{"formula": "Co3Se4O10Cl2", "sg": "C2/m", "case": "V_{O}^{0} (site 2 of 3), supercell size: 38 atoms, reference: pure elements", "xc": "PBEsol", "E_f [eV]": 2.43}
{"formula": "Hg2CdS2Se", "sg": "C2", "case": "V_{S}^{0}, supercell size: 24 atoms, reference: pure elements", "xc": "vdW-DF-cx", "remark": "doubtful: it includes the strain energy of another functional's geometry", "E_f [eV]": 1.82}
{"formula": "TiPtNiZn", "sg": "I-4m2", "case": "neutral Zn vacancy, 32-atom cell, from the pure elements", "xc": "r2SCAN", "E_f [eV]": 1.36}
{"formula": "Ge3Sb2Se2Te4", "sg": "Cm", "case": "Se_{Sb}^{0} (site 2 of 2), supercell size: 33 atoms, reference: pure elements", "xc": "optB88-vdW", "remark": "doubtful: it includes the strain energy of another functional's geometry", "E_f [eV]": 0.66}
{"formula": "MgTiTa2O8", "sg": "C2", "case": "neutral Ta vacancy (6-fold site), 24-atom cell, from the pure elements", "xc": "r2SCAN", "E_f [eV]": 16.95}
{"formula": "Ti10Ge3Si3", "sg": "P-62m", "case": "neutral Ti vacancy (5-fold site), 32-atom cell, from the pure elements", "xc": "r2SCAN", "E_f [eV]": 3.32}
{"formula": "Ag8Cr", "sg": "I4/mmm", "case": "V_{Ag}^{0} (next to 11 Ag and 1 Cr), supercell size: 27 atoms, chemical potential limit: Cr-rich", "xc": "MACE-MPA-0 (machine-learned potential)", "E_f [eV]": 0.94}
{"formula": "Rh5Sc6Ge", "sg": "Immm", "case": "V_{Rh}^{0} (site 1 of 3), supercell size: 24 atoms, reference: pure elements", "xc": "HSE06", "remark": "doubtful: it includes the strain energy of another functional's geometry", "E_f [eV]": 2.22}
{"formula": "GaCu2PdSc4", "sg": "R-3m", "case": "V_{Cu}^{0}, supercell size: 32 atoms, reference: pure elements", "xc": "r²SCAN+D3(BJ)", "E_f [eV]": 1.09}
{"formula": "ordered NbAs0.125P0.875", "sg": "Amm2", "case": "V_{Nb}^{0} (site 4 of 6), supercell size: 32 atoms, reference: pure elements", "xc": "MACE-MPA-0 (machine-learned potential)", "E_f [eV]": 2.82}
{"formula": "PdTa2Se6", "sg": "C2/m", "case": "V_{Pd}^{0}, supercell size: 45 atoms, reference: pure elements", "xc": "MACE-MPA-0 (machine-learned potential)", "remark": "doubtful: it includes the strain energy of another functional's geometry", "E_f [eV]": 1.71}
{"formula": "SnGeSi4", "sg": "P3m1", "case": "V_{Si}^{0} (site 7 of 8), supercell size: 36 atoms, reference: pure elements", "xc": "r2SCAN", "E_f [eV]": 1.35}
{"formula": "Zn3ZrY2", "sg": "P-3m1", "case": "V_{Y}^{0}, supercell size: 36 atoms, reference: pure elements", "xc": "PBEsol", "E_f [eV]": 1.95}
{"formula": "AlGa4In3N8", "sg": "Pm", "case": "Al_{Ga}^{0} (site 2 of 4), supercell size: 32 atoms, reference: pure elements", "xc": "MS2", "remark": "doubtful: it includes the strain energy of another functional's geometry", "E_f [eV]": -1.76}
{"formula": "Sn2Pb2S3Se", "sg": "P4mm", "case": "S_{Se}^{0}, supercell size: 32 atoms, reference: pure elements", "xc": "PBEsol", "E_f [eV]": -0.05}
{"formula": "MnLaNP", "sg": "P4/nmm", "case": "V_{P}^{0}, supercell size: 32 atoms, reference: pure elements", "xc": "r2SCAN", "remark": "doubtful", "E_f [eV]": 4.67}
{"formula": "FeZrAs2", "sg": "P4/nmm", "case": "neutral As interstitial, 32-atom cell, from the pure elements", "xc": "BEEF-vdW", "remark": "doubtful: it includes the strain energy of another functional's geometry", "E_f [eV]": 4.95}
{"formula": "Si5Ge4Sn", "sg": "C2", "case": "neutral Sn-on-Si antisite (next to 1 Ge, 2 Si and 1 Sn), 40-atom cell, from the pure elements", "xc": "r2SCAN", "E_f [eV]": 0.39}
{"formula": "In4Pd3Pt", "sg": "R-3m", "case": "V_{Pd}^{0} (8-fold site), supercell size: 32 atoms, reference: pure elements", "xc": "r²SCAN+SOC", "remark": "doubtful: it includes the strain energy of another functional's geometry", "E_f [eV]": 1.04}
{"formula": "CoScP", "sg": "Pnma", "case": "V_{Co}^{0}, supercell size: 24 atoms, reference: pure elements", "xc": "LDA", "remark": "doubtful: it includes the strain energy of another functional's geometry", "E_f [eV]": 1.50}
{"formula": "V2FeAg2RbO8", "sg": "P-3", "case": "Rb_{Ag}^{0}, supercell size: 42 atoms, reference: pure elements", "xc": "HSE06", "remark": "not the ground state; doubtful: it includes the strain energy of another functional's geometry", "E_f [eV]": -1.96}
{"formula": "Al4Cu2Ni", "sg": "I4/mmm", "case": "Ni_{Al}^{0}, supercell size: 28 atoms, reference: pure elements", "xc": "AM05", "remark": "doubtful: it includes the strain energy of another functional's geometry", "E_f [eV]": 0.25}
{"formula": "CuPt2", "sg": "P3m1", "case": "Pt_{Cu}^{0} (next to 3 Cu and 9 Pt), supercell size: 36 atoms, chemical potential limit: Pt-rich", "xc": "r²SCAN+SOC", "remark": "doubtful: it includes the strain energy of another functional's geometry", "E_f [eV]": -0.10}
{"formula": "NaPoSe2", "sg": "I41/amd", "case": "Se_{Na}^{0}, supercell size: 32 atoms, reference: pure elements", "xc": "BEEF-vdW", "remark": "doubtful: it includes the strain energy of another functional's geometry", "E_f [eV]": 3.46}
{"formula": "HfZnMgO4", "sg": "Imma", "case": "Mg_{Hf}^{0}, supercell size: 28 atoms, reference: pure elements", "xc": "MACE-MPA-0 (machine-learned potential)", "E_f [eV]": 5.96}
{"formula": "PdCoO3", "sg": "R-3", "case": "Co_{i}^{0}, supercell size: 40 atoms, reference: pure elements", "xc": "SCAN+rVV10", "remark": "doubtful: it includes the strain energy of another functional's geometry", "E_f [eV]": 0.74}
{"formula": "SnSr2Ge2", "sg": "P4/mbm", "case": "Ge_{Sn}^{0}, supercell size: 30 atoms, reference: pure elements", "xc": "r²SCAN+SOC", "remark": "doubtful: it includes the strain energy of another functional's geometry", "E_f [eV]": 0.60}
{"formula": "CaKAs", "sg": "P4/nmm", "case": "V_{K}^{0}, supercell size: 24 atoms, reference: pure elements", "xc": "PBEsol", "E_f [eV]": 2.14}
{"formula": "MoW4Ta", "sg": "P-3m1", "case": "Ta_{W}^{0} (next to 3 Mo and 5 W), supercell size: 36 atoms, reference: pure elements", "xc": "HSE06", "remark": "doubtful: it includes the strain energy of another functional's geometry", "E_f [eV]": -0.42}
{"formula": "InSc7", "sg": "Fm-3m", "case": "V_{Sc}^{0} (next to 12 Sc), supercell size: 32 atoms, chemical potential limit: Sc-rich", "xc": "PBEsol", "E_f [eV]": 2.28}
{"formula": "Ni4Zr3Si4", "sg": "Immm", "case": "V_{Zr}^{0} (12-fold site), supercell size: 33 atoms, reference: pure elements", "xc": "r²SCAN+rVV10+SOC", "remark": "doubtful: it includes the strain energy of another functional's geometry", "E_f [eV]": 4.60}
{"formula": "Ge11Si", "sg": "Pm", "case": "V_{Ge}^{0} (site 3 of 11), supercell size: 48 atoms, chemical potential limit: Si-rich", "xc": "r²SCAN+SOC", "remark": "doubtful: it includes the strain energy of another functional's geometry", "E_f [eV]": 2.82}